[scalar-relativistic r2SCAN] an isolated pair of neutral Si and Sn atoms, lowest electronic state found, positive if the Sn end is positive: permanent dipole moment (PDM) at R = 2.2 Å = 0.77 D
[ωB97M-V without VV10//ωB97X-D3(BJ)] gaseous InCl(NEtMe), name: chloro(ethylmethylamido)indium: μ = 4.06 D
[PBE0-D3(BJ)] gaseous Mg(OEt)2: electric dipole moment = 0.02 D, E(HOMO) = -7.03 eV, calculated HOMO–LUMO gap = 5.98 eV, ZPVE = 366.2 kJ/mol, molar entropy under standard conditions of pressure, 298 K = 426 J/(mol K), harmonic wavenumber of the strongest infrared band = 1283 cm⁻¹
[rev-vdW-DF2] gaseous Hf(C6H7N2)2(NMe2)2 (C6H7N2 has SMILES CN=c1cccc[n-]1), from the crystal with space group Fdd2, 2 formula units per primitive cell, hypothetical packing copied from the Ti analogue: dipole moment μ = 1.52 D, average Hf–N bond length = 2.194 Å
[ωB97M-V without VV10//ωB97X-D3(BJ)] gaseous Zn(OH)(hfac), name: (hexafluoroacetylacetonato)(hydroxo)zinc: μ = 1.91 D
[PBE0-D3(BJ)] gaseous Rh(CH2CHCH2)3: dipole moment μ = 0.41 D, HOMO energy (E_HOMO) = -5.99 eV, calculated HOMO-LUMO gap = 5.68 eV, zero-point vibrational energy = 561.8 kJ/mol, molar entropy in the standard state at 298 K = 432 J/(mol K)
[ωB97M-V without VV10//ωB97X-D3(BJ)] gaseous Bi(vinyl), name: vinylbismuth: μ = 0.05 D
[scalar-relativistic r2SCAN] single gas-phase pair of neutral Cd and Te atoms, lowest electronic state found, positive if the Te end is positive: permanent dipole moment (PDM) at R = 0.35 Å = -2.07 D, permanent dipole moment (PDM) at R = 0.4 Å = -2.36 D, permanent dipole moment (PDM) at R = 0.45 Å = -2.68 D, permanent dipole moment (PDM) at R = 0.5 Å = -0.70 D, permanent dipole moment (PDM) at R = 0.6 Å = -0.69 D, permanent dipole moment (PDM) at R = 0.7 Å = 0.55 D
[rev-vdW-DF2] gaseous Ga(C6H14NS)2Cl (C6H14NS has SMILES CN(C)CC(C)(C)[S-]), from the crystal with space group P212121, 4 formula units per primitive cell, hypothetical packing copied from the In analogue: dipole moment μ = 1.25 D, average Ga–Cl bond length = 2.246 Å, average Ga–S bond length = 2.263 Å, average Ga–N bond length = 2.411 Å
[PBE0-D3(BJ)] gaseous La(OAc)3: electric dipole moment = 0.14 D, E(HOMO) = -8.21 eV, calculated HOMO–LUMO gap = 7.76 eV, ZPVE = 399.6 kJ/mol, molar entropy under standard conditions of pressure, 298 K = 576 J/(mol K), harmonic wavenumber of the strongest infrared band = 1508 cm⁻¹
[PBE0-D3(BJ)] gaseous Zn(NH2)2: electric dipole moment = 1.20 D, E(HOMO) = -6.87 eV, calculated HOMO–LUMO gap = 6.18 eV, ZPVE = 130.8 kJ/mol, molar entropy under standard conditions of pressure, 298 K = 301 J/(mol K), harmonic wavenumber of the strongest infrared band = 404 cm⁻¹
[ωB97M-V without VV10//ωB97X-D3(BJ)] gaseous CHClI2, name: chlorodiiodomethane: μ = 0.79 D
[ωB97M-V without VV10//ωB97X-D3(BJ)] gaseous PBr, name: phosphorus monobromide: μ = 0.38 D
[ωB97M-V without VV10//ωB97X-D3(BJ)] gaseous SiCl2(OMe2), name: dichloro(dimethyl ether)silicon: μ = 5.34 D
[ωB97X-D3(BJ)] gaseous Cu(HCOO): dipole moment μ = 3.30 D
[PBE0-D3(BJ)] gaseous AlH2I: dipole moment μ = 1.02 D, HOMO energy (E_HOMO) = -7.69 eV, calculated HOMO-LUMO gap = 5.80 eV, zero-point vibrational energy = 36.2 kJ/mol, molar entropy in the standard state at 298 K = 273 J/(mol K)